Compound & Symmetry & Case & Functional & Remark & Result \\
\hline
Co2NiCu2 & I4mm & (110) surface, 5.2 Å film & PBEsol & - & magnetic moment 0.85 μB per atom \\
GaRbFr2F6 & No. 225 & Al atom occupying a Ga lattice site (Al_{Ga}), 1 out of 4 & r²SCAN+D3(BJ)-ATM & - & computed widest gap near the Fermi level 6.768 eV; computed gap between filled and empty levels 6.768 eV \\
BaInSnH & P3m1 & - & DSH & - & computed widest gap near the Fermi level 0.819 eV; computed gap between filled and empty levels 0.819 eV \\
stannite Cu2CdSiTe4 & I-42m & Ta substituting for Cd, 20% Ta & TASK & - & computed widest gap near the Fermi level 0.525 eV; computed gap between filled and empty levels 0.525 eV \\
Ga3ZnY3Ge2 & No. 189 & - & PBEsol & without LO-TO splitting & highest zone-center phonon 210 cm⁻¹ \\
AlAgSe2 & No. 84 & Si atom occupying an Al lattice site (Si_{Al}), 1 out of 8 & LDA & doubtful: it includes the strain energy of another functional's geometry & substitution energy 2.53 eV \\
Cd2MgS3 & No. 156 & Ga atom occupying a Cd lattice site (Ga_{Cd}) (site 4 of 4), 1 out of 12 & mBEEF & doubtful: it includes the strain energy of another functional's geometry & substitution energy 1.30 eV \\
Mo5V3N8 & No. 10 & - & r2SCAN & - & density of states within about 0.4 eV of the Fermi level 0.363 states/eV per atom \\
CuPd2Fe & No. 139 & (100) surface plane, thickness t = 3.9 Å & PBEsol & - & magnetic moment 0.97 μB per atom \\
NiIr3 & No. 187 & (11-20) surface plane, thickness t = 8.1 Å & r²SCAN+SOC & doubtful: it includes the strain energy of another functional's geometry & surface energy 2.84 J/m² \\
Ag3VS3Se & R3m & Pb substituting for Ag, 1 in 12 & HSE06 & - & lattice constant a 8.741 Å; lattice constant c 10.68 Å; mean distance from the doped site to its 4 nearest neighbours 2.793 Å; change in volume per atom 3.821 % \\
Al2Cu4Ni & No. 160 & (11-20) surface plane, thickness t = 4.0 Å & LDA & - & work function 4.42 eV \\